formula, symmetry, system, functional, remark, result, experiment
rhabdophane-type lanthanum phosphate, -, -, PBEsol, -, "αK_T (PBEsol, 300 K) 1.15 MPa/K", -
trigonal LiLuO2, "P3m1, #156", -, HSE06, -, calculated smallest valence-to-conduction band separation at the same k-point 5.85 eV; crystal density 7.11 g/cm^3; energy above the lowest-energy combination of other phases 58 meV/atom, -
tetragonal HgAl2S4, "I-4, #82", -, PBE, -, calculated smallest valence-to-conduction band separation at the same k-point 2.09 eV, -
orthorhombic Cr3COF3, "Imm2, #44", -, r2SCAN+rVV10, -, crystal density 4.70 g/cm^3; energy above the lowest-energy combination of other phases 183 meV/atom; energy of cohesion 4.97 eV/atom, -
trigonal Cs2AuAs, "P3121, #152", -, r2SCAN, -, crystal density 5.58 g/cm^3; energy above the lowest-energy combination of other phases 40 meV/atom; energy of cohesion 2.49 eV/atom, -
orthorhombic manganese carbodiimide, "Fdd2, #43", transition: Néel, r2SCAN linear response, -, θCW (linear response) -593 K, -
rhombohedral KGd4O2N3, "R-3m, #166", -, r2SCAN, -, calculated smallest valence-to-conduction band separation at the same k-point 0.96 eV, -
hexagonal TlVCl3, "P63/mmc, #194", -, r2SCAN with spin-orbit coupling in second variation, -, orbital contribution μL to the moment of the most magnetic atom in r²SCAN -0.023 μB, -
D022 titanium trialuminide, -, -, PBE, -, elastic shear modulus 88 GPa; Young's modulus of elasticity 206 GPa, "shear modulus = 93 GPa (tI8, polycrystal, average of single-crystal constants), Young's modulus = 215.7 GPa (D0_22)"
CaInGe, P63/mmc, -, r2SCAN, -, crystal density 4.98 g/cm^3; energy of cohesion 3.32 eV/atom; N(EF) 0.13 per eV per atom, -
orthorhombic Cs2FeTiO4, "Cmc21, #36", -, r2SCAN+U, -, net magnetic moment μ 0.00 μB/atom, -
Hf3ZrO8, P1, -, r2SCAN, -, enthalpy of formation -3.79 eV/atom, -
rhombohedral Dy3MgBi4, "R3m, #160", -, r2SCAN, -, crystal density 9.14 g/cm^3; energy above the lowest-energy combination of other phases 47 meV/atom; N(EF) 0.18 per eV per atom, -
orthorhombic CsHoZnSe3, "Cmcm, #63", -, r2SCAN+rVV10, 4f moments left out, net magnetic moment μ 0.00 μB/atom, -
rhombohedral Fe3Ni, "R-3m, #166", transition: Curie, "PBE linear response, Monte Carlo", -, Curie point from linear-response theory 1012 K, -
trigonal Rb2In4O7, "P-31m, #162", -, r2SCAN, -, crystal density 6.05 g/cm^3; energy above the lowest-energy combination of other phases 13 meV/atom; energy of cohesion 4.14 eV/atom, density = 6.13 g/cm³ (calculated from X-ray cell)
CaMn2F6, C2/c, -, r2SCAN, -, calculated band gap Eg 3.95 eV, -
tetragonal Cs4TaSbCl12, "P4/mmm, #123", -, r2SCAN+rVV10, -, net magnetic moment μ 0.00 μB/atom, -
TlTaF6, R-3, -, HSE06, -, calculated band gap Eg 6.27 eV, -
triclinic NaMnB2O5, "P-1, #2", -, r2SCAN+U, -, largest atomic magnetic moment 3.26 μB; μ_0M_s 0.00 T; min(E_non-FM) − EFM -2 meV per magnetic atom, -
monoclinic Ge2RuI6, "P2/m, #10", -, r2SCAN+rVV10, -, net magnetic moment μ 0.00 μB/atom, -
monoclinic Cs2Cr2Cl5F, "Cc, #9", -, r2SCAN+U+rVV10, -, net magnetic moment μ 0.00 μB/atom, -
Li2Co3F8, P4332, -, r2SCAN+U, -, calculated band gap Eg 3.81 eV, -
monoclinic Ba(OH)2·H2O, "Cm, #8", -, r2SCAN+rVV10, -, calculated smallest valence-to-conduction band separation at the same k-point 4.93 eV, -